Computed values

harmonic transition-state theory on r2SCAN+rVV10//rev-vdW-DF2 gives CH2CCHC* → CH2C* + CHC* on Ir(111) (remark: the same calculation in rev-vdW-DF2 missed its lab check on barriers) a log10 of the forward rate constant in s⁻¹ (200 °C) of -1.5, a log10 of the forward rate constant in s⁻¹ (300 °C) of 1.2, a log10 of the forward rate constant in s⁻¹ (400 °C) of 3.1 and a log10 of the backward rate constant in s⁻¹ (300 °C, per site at unit coverages) of 1.6. harmonic transition-state theory on RPBE//rev-vdW-DF2 predicts that BCl* dissociation to B* and Cl* on the Mo(110) surface has a log10 of the forward rate constant in s⁻¹ (200 °C) of 5.3, a log10 of the forward rate constant in s⁻¹ (300 °C) of 6.5, a log10 of the forward rate constant in s⁻¹ (400 °C) of 7.3 and a log10 of the backward rate constant in s⁻¹ (300 °C, per site at unit coverages) of 3.6. harmonic transition-state theory on optB88-vdW//rev-vdW-DF2 gives the reaction Ru(dmbd)* + O* → Ru(CH3C(CH)C(CH2)CH3)* + OH* on Ru(10-11) (dmbd: 2,3-dimethylbutadiene) (remark: the same calculation in rev-vdW-DF2 missed its lab check on barriers) a log10 of the forward rate constant in s⁻¹ (200 °C, per site at unit coverages) of -2.5, a log10 of the forward rate constant in s⁻¹ (300 °C, per site at unit coverages) of 0.3, a log10 of the forward rate constant in s⁻¹ (400 °C, per site at unit coverages) of 2.3 and a log10 of the backward rate constant in s⁻¹ (300 °C, per site at unit coverages) of 2.8. harmonic transition-state theory on RPBE//rev-vdW-DF2 predicts that C2* decomposition to 2 C* over NbSi2(10-12) with Si termination (remark: the saddle has no imaginary mode on a rigid slab) has a log10 of the forward rate constant in s⁻¹ (200 °C) of -2.7, a log10 of the forward rate constant in s⁻¹ (300 °C) of 0.0, a log10 of the forward rate constant in s⁻¹ (400 °C) of 1.9 and a log10 of the backward rate constant in s⁻¹ (300 °C, per site at unit coverages) of 3.7. harmonic transition-state theory on r2SCAN+rVV10//rev-vdW-DF2 predicts that SiCl2* → SiCl* + Cl* on the Si/Ti-terminated C54-TiSi2(131) surface (lattice parameters a < b < c) (remark: the same calculation in rev-vdW-DF2 missed its lab check on barriers) has a log10 of the forward rate constant in s⁻¹ (200 °C) of 12.1, a log10 of the forward rate constant in s⁻¹ (300 °C) of 12.2, a log10 of the forward rate constant in s⁻¹ (400 °C) of 12.2, a log10 of the backward rate constant in s⁻¹ (300 °C, per site at unit coverages) of 9.7 and a log10 of the reaction probability per collision from the gas (300 °C) of 0.0. harmonic transition-state theory on optB88-vdW//rev-vdW-DF2 predicts that CH3CH(CH3)O* → CH3C(CH3)O* + H* on Rh(111) (remark: the same calculation in rev-vdW-DF2 missed its lab check on barriers) has a log10 of the forward rate constant in s⁻¹ (200 °C) of 7.0, a log10 of the forward rate constant in s⁻¹ (300 °C) of 8.0, a log10 of the forward rate constant in s⁻¹ (400 °C) of 8.7 and a log10 of the backward rate constant in s⁻¹ (300 °C, per site at unit coverages) of 7.0. harmonic transition-state theory on r2SCAN+rVV10//rev-vdW-DF2 predicts that the reaction H2O* + F* → HF* + OH* on the Cu(111) surface (remark: the same calculation in rev-vdW-DF2 missed its lab check on barriers; a lower minimum lies just before the saddle) has a log10 of the forward rate constant in s⁻¹ (200 °C, per site at unit coverages) of 9.7, a log10 of the forward rate constant in s⁻¹ (300 °C, per site at unit coverages) of 10.2 and a log10 of the forward rate constant in s⁻¹ (400 °C, per site at unit coverages) of 10.6. harmonic transition-state theory on r2SCAN+rVV10//rev-vdW-DF2 predicts that AlCl2* → AlCl* + Cl* on Al/Co-terminated CoAl(110) (remark: the same calculation in rev-vdW-DF2 missed its lab check on barriers; the slab's lower magnetic state isn't used) has a log10 of the forward rate constant in s⁻¹ (200 °C) of 10.2, a log10 of the forward rate constant in s⁻¹ (300 °C) of 10.6, a log10 of the forward rate constant in s⁻¹ (400 °C) of 10.9 and a log10 of the backward rate constant in s⁻¹ (300 °C, per site at unit coverages) of 7.6. harmonic transition-state theory on r2SCAN+rVV10//rev-vdW-DF2 gives the reaction Al(C2H5)(acac)* → Al(acac)* + C2H5* on Al/Ni-terminated NiAl(110) (acac: acetylacetonate) (remark: the same calculation in rev-vdW-DF2 missed its lab check on barriers) a log10 of the forward rate constant in s⁻¹ (200 °C) of 3.6, a log10 of the forward rate constant in s⁻¹ (300 °C) of 5.1, a log10 of the forward rate constant in s⁻¹ (400 °C) of 6.2 and a log10 of the backward rate constant in s⁻¹ (300 °C, per site at unit coverages) of 10.2. harmonic transition-state theory on rev-vdW-DF2 predicts that AlH(CH3)(ads) → Al(CH3)(ads) + H(ads) on Al-terminated RuAl(100) (remark: this method missed its lab check on barriers) has a log10 of the forward rate constant in s⁻¹ (200 °C) of 3.3, a log10 of the forward rate constant in s⁻¹ (300 °C) of 4.9, a log10 of the forward rate constant in s⁻¹ (400 °C) of 6.1 and a log10 of the backward rate constant in s⁻¹ (300 °C, per site at unit coverages) of 10.7. harmonic transition-state theory on rev-vdW-DF2 gives the reaction Pt(CH3)3(Cp)* → Pt(cyclo[CCHCHCHCH])(CH3)3* + H* on Si-terminated PtSi(011) (axes b < a < c) (remark: this method missed its lab check on barriers) a log10 of the forward rate constant in s⁻¹ (200 °C) of 6.9, a log10 of the forward rate constant in s⁻¹ (300 °C) of 7.9, a log10 of the forward rate constant in s⁻¹ (400 °C) of 8.5, a log10 of the backward rate constant in s⁻¹ (300 °C, per site at unit coverages) of -5.4 and a log10 of the reaction probability per collision from the gas (300 °C) of -3.2. harmonic transition-state theory on optB88-vdW//rev-vdW-DF2 gives H loss from SiH2I2* to give SiHI2* and H* on the Si-terminated (112) facet of tetragonal-phase MoSi2 already carrying 12.1 O adatoms per nm² (periodic surface cell of 1.24 square nanometres) (remark: the same calculation in rev-vdW-DF2 missed its lab check on clean surfaces' barriers; the surface itself rearranges; the layer has a lower arrangement that the search missed; may include a further rebuilding of the surface) a log10 of the forward rate constant in s⁻¹ (200 °C) of 1.9, a log10 of the forward rate constant in s⁻¹ (300 °C) of 3.7, a log10 of the forward rate constant in s⁻¹ (400 °C) of 5.0 and a log10 of the backward rate constant in s⁻¹ (300 °C, per site at unit coverages) of 1.5. harmonic transition-state theory on rev-vdW-DF2 predicts that the reaction Al(iPr-amd)(CH3)2* → Al(iPr-amd)(CH3)* + CH3* on Al-terminated θ-CuAl2(001) (iPr-amd: N,N'-diisopropylacetamidinate) (remark: this method missed its lab check on barriers; the barrier may be too low, as DFT didn't follow the whole path) has a log10 of the forward rate constant in s⁻¹ (200 °C) of 9.8, a log10 of the forward rate constant in s⁻¹ (300 °C) of 10.6, a log10 of the forward rate constant in s⁻¹ (400 °C) of 11.1, a log10 of the backward rate constant in s⁻¹ (300 °C, per site at unit coverages) of 6.5 and a log10 of the reaction probability per collision from the gas (300 °C) of -3.0. harmonic transition-state theory on r2SCAN+rVV10//rev-vdW-DF2 predicts that the reaction Al(CH3CH(CH2)CH3)2* → Al(CH3CH(CH2)CH3)* + CH3CH(CH2)CH3* on Al/Ir-terminated IrAl(110) (remark: the same calculation in rev-vdW-DF2 missed its lab check on barriers) has a log10 of the forward rate constant in s⁻¹ (200 °C) of 8.1, a log10 of the forward rate constant in s⁻¹ (300 °C) of 8.9, a log10 of the forward rate constant in s⁻¹ (400 °C) of 9.5 and a log10 of the backward rate constant in s⁻¹ (300 °C, per site at unit coverages) of 6.4. harmonic transition-state theory on RPBE//rev-vdW-DF2 predicts that Al(CH3)2ClI* → Al(CH3)ClI* + CH3* on Al-terminated Al3Ti(110) (remark: further bonds break past the saddle) has a log10 of the forward rate constant in s⁻¹ (200 °C) of 2.9, a log10 of the forward rate constant in s⁻¹ (300 °C) of 4.7, a log10 of the forward rate constant in s⁻¹ (400 °C) of 6.0 and a log10 of the backward rate constant in s⁻¹ (300 °C, per site at unit coverages) of 2.4. harmonic transition-state theory on RPBE//rev-vdW-DF2 predicts that the reaction CH3CH2CH2CH* → CH3CH2CH2C* + H* on Co(0001) has a log10 of the forward rate constant in s⁻¹ (200 °C) of 13.0, a log10 of the forward rate constant in s⁻¹ (300 °C) of 13.1, a log10 of the forward rate constant in s⁻¹ (400 °C) of 13.1 and a log10 of the backward rate constant in s⁻¹ (300 °C, per site at unit coverages) of 8.4. harmonic transition-state theory on RPBE//rev-vdW-DF2 predicts that CH3C(CH)NCHC* → CH3C(CH)N* + CHC* on Si-terminated CoSi2(111) has a log10 of the forward rate constant in s⁻¹ (200 °C) of 0.8, a log10 of the forward rate constant in s⁻¹ (300 °C) of 3.2, a log10 of the forward rate constant in s⁻¹ (400 °C) of 4.9 and a log10 of the backward rate constant in s⁻¹ (300 °C, per site at unit coverages) of 4.8. harmonic transition-state theory on r2SCAN+rVV10//rev-vdW-DF2 predicts that the reaction Ni(C2H5)Cl* + H* → NiCl* + C2H6* on the Ni(111) surface (remark: the same calculation in rev-vdW-DF2 missed its lab check on barriers; the saddle is only one stage's, and another may be higher; DFT didn't follow the whole path) has a log10 of the forward rate constant in s⁻¹ (200 °C, per site at unit coverages) of 6.9, a log10 of the forward rate constant in s⁻¹ (300 °C, per site at unit coverages) of 8.1, a log10 of the forward rate constant in s⁻¹ (400 °C, per site at unit coverages) of 8.9 and a log10 of the backward rate constant in s⁻¹ (300 °C, per site at unit coverages) of 10.1. harmonic transition-state theory on optB88-vdW//rev-vdW-DF2 gives the Ti(NH)Br* fragmentation step giving TiBr* + NH* on a TiN(100) slab with an N/Ti mixed termination (remark: the same calculation in rev-vdW-DF2 missed its lab check on barriers; the saddle has no imaginary mode on a rigid slab) a log10 of the forward rate constant in s⁻¹ (200 °C) of -14.5, a log10 of the forward rate constant in s⁻¹ (300 °C) of -9.8, a log10 of the forward rate constant in s⁻¹ (400 °C) of -6.5 and a log10 of the backward rate constant in s⁻¹ (300 °C, per site at unit coverages) of 10.6. harmonic transition-state theory on rev-vdW-DF2 gives the reaction C2* → 2 C* on Al-terminated γ-TiAl(110) (remark: this method missed its lab check on barriers; the saddle has no imaginary mode on a rigid slab; the surface itself rearranges; the barrier may be too low, as DFT didn't follow the whole path) a log10 of the forward rate constant in s⁻¹ (200 °C) of 2.9, a log10 of the forward rate constant in s⁻¹ (300 °C) of 4.6, a log10 of the forward rate constant in s⁻¹ (400 °C) of 5.8 and a log10 of the backward rate constant in s⁻¹ (300 °C, per site at unit coverages) of 1.7. harmonic transition-state theory on r2SCAN+rVV10//rev-vdW-DF2 predicts that the AlH(CH3)Br* fragmentation step giving AlHBr* + CH3* on an Al3Sc(111) slab with an Al/Sc mixed termination (remark: the same calculation in rev-vdW-DF2 missed its lab check on barriers) has a log10 of the forward rate constant in s⁻¹ (200 °C) of 3.3, a log10 of the forward rate constant in s⁻¹ (300 °C) of 4.9, a log10 of the forward rate constant in s⁻¹ (400 °C) of 6.0, a log10 of the backward rate constant in s⁻¹ (300 °C, per site at unit coverages) of 7.0 and a log10 of the reaction probability per collision from the gas (300 °C) of 0.0. harmonic transition-state theory on optB88-vdW//rev-vdW-DF2 predicts that the reaction TaNF* + H* → TaN* + HF* on N-terminated ε-TaN(10-11) (remark: the same calculation in rev-vdW-DF2 missed its lab check on barriers; a reactant or product has no intact minimum) has a log10 of the forward rate constant in s⁻¹ (200 °C, per site at unit coverages) of -27.5, a log10 of the forward rate constant in s⁻¹ (300 °C, per site at unit coverages) of -20.3 and a log10 of the forward rate constant in s⁻¹ (400 °C, per site at unit coverages) of -15.3. harmonic transition-state theory on RPBE//rev-vdW-DF2 predicts that SiClOC(CH3)(CHC(CH3)(O))* → SiOC(CH3)(CHC(CH3)(O))* + Cl* on the Si-terminated IrSi(011) surface (b < a < c) has a log10 of the forward rate constant in s⁻¹ (200 °C) of 9.1, a log10 of the forward rate constant in s⁻¹ (300 °C) of 9.7, a log10 of the forward rate constant in s⁻¹ (400 °C) of 10.2 and a log10 of the backward rate constant in s⁻¹ (300 °C, per site at unit coverages) of 11.3. harmonic transition-state theory on r2SCAN+rVV10//rev-vdW-DF2 gives the elementary step Ni(CH3N(CH3)CHCH(CH3)O)(ads) → Ni(ads) + CH3N(CH3)CHCH(CH3)O(ads) on the mixed Ni/Si-terminated NiSi(111) surface (remark: the same calculation in rev-vdW-DF2 missed its lab check on barriers) a log10 of the forward rate constant in s⁻¹ (200 °C) of 5.3, a log10 of the forward rate constant in s⁻¹ (300 °C) of 6.8, a log10 of the forward rate constant in s⁻¹ (400 °C) of 7.9 and a log10 of the backward rate constant in s⁻¹ (300 °C, per site at unit coverages) of 5.9. harmonic transition-state theory on optB88-vdW//rev-vdW-DF2 gives the reaction SiBrI3* → SiBrI2* + I* on Si-terminated Mo3Si(110) (remark: the same calculation in rev-vdW-DF2 missed its lab check on barriers; the barrier may be too low, as DFT didn't follow the whole path; it probably has a faster way to split) a log10 of the forward rate constant in s⁻¹ (200 °C) of 10.9, a log10 of the forward rate constant in s⁻¹ (300 °C) of 11.2, a log10 of the forward rate constant in s⁻¹ (400 °C) of 11.4, a log10 of the backward rate constant in s⁻¹ (300 °C, per site at unit coverages) of 5.9 and a log10 of the reaction probability per collision from the gas (300 °C) of 0.0.